Simulation summary

1. SbP3N4 (Cm): DFT-PBEsol volume 15.0 Å³ per atom
2. triclinic C28H30O2S2 (P-1, #2), at 3 GPa: rVV10 (remark: doubtful: the cell isn't fully relaxed) lowest optical phonon at the zone centre (negative if imaginary) 49.74 cm⁻¹
3. orthorhombic CoVO4 (Cmmm, #65), ε_biax = +2% in the (100) plane: DFT-PBEsol density of states within about 0.2 eV of the Fermi level 0.546 states/eV per atom, energy relative to the unstrained cell 13.03 meV/atom, mean in-plane stress, positive in tension 11.40 GPa
4. RhRu7 (Fm-3m), on the lattice of RhCo7: PBEsol+SOC density of states within about 0.2 eV of the Fermi level 0.732 states/eV per atom
5. CrTiSiC3 (P3m1), on the lattice of WTiSiC3: PBEsol+DMFT largest lasting moment of a d shell in the paramagnet 1.484 μB, largest instantaneous moment of a d shell 2.306 μB
6. monoclinic WSn2S4Se2 (C2/m, #12): hybrid DFT (HSE06) density of states within about 0.2 eV of the Fermi level 0.327 states/eV per atom
7. orthorhombic Ag2SiSeTe2 (Cmc21, #36), ε_biax = +1.6% in the (100) plane: DFT (r2SCAN) hole mass (harmonic mean over directions) 0.620 m_e, energy relative to the unstrained cell 2.794 meV/atom, mean in-plane stress, positive in tension 0.998 GPa
8. tetragonal Ag4Al3 (I4mm, #107), ε_biax = -1.2% in the (001) plane: DFT (r2SCAN) lattice constant a 2.822 Å, lattice constant c 28.88 Å, density 7.396 g/cm³, mean distance to the nearest neighbour 2.811 Å, shortest distance from Ag to its first shell of neighbours 2.794 Å, longest distance from Ag to its first shell of neighbours 2.960 Å
9. monoclinic FeV2TeO5 (Cm, #8): rVV10 density of states within about 0.2 eV of the Fermi level 0.622 states/eV per atom, spin polarisation near the Fermi level 13.72 %, largest spin moment on one atom 1.746 μB
10. trigonal Ga6P2AsSb3 (P3m1, #156), ε_biax = -1% in the (0001) plane: PET-MAD-S 1.6 (machine-learned potential) energy relative to the unstrained cell 2.082 meV/atom, mean in-plane stress, positive in tension -1.357 GPa
11. orthorhombic SiC (silicon carbide) (Pnnm, #58): DFT (r2SCAN) bulk modulus 210 GPa; vs experimental value: SiC (phase not stated): bulk modulus 214 GPa (polycrystal, ultrasonic)
12. cubic TiCo7 (Fm-3m, #225): RPA@PBEsol (remark: doubtful: it includes the strain energy of another functional's geometry) formation energy -0.09 eV per atom
13. tetragonal Ti5WFe4 (P4/mmm, #123), at 4 GPa: DFT-PBEsol bulk modulus 223 GPa
14. trigonal NiPtO4 (P-3m1, #164), -1% strain applied along the [0001] axis: optB88-vdW computed smallest direct gap 0.582 eV
15. BeCd2Te2Se (Cm): DFT-PBEsol bulk modulus 47 GPa
16. monoclinic C12H12S4 (P21/c, #14), at 4 GPa: r²SCAN+D3(BJ) lattice constant a 5.901 Å, lattice constant b 12.96 Å, lattice constant c 12.53 Å, density 1.975 g/cm³, mean distance to the nearest neighbour 1.235 Å, shortest distance from H to its first shell of neighbours 1.086 Å